## MgV2O6 (C2/c)
r2SCAN+U results
modulus of rigidity: 34 GPa
elastic modulus: 85 GPa